First-principles data

Compound, Space group, Theory, Computed band gap E_g [eV]
InNaRb₂F₆, "Fm3̄m, #225", HSE06, 7.75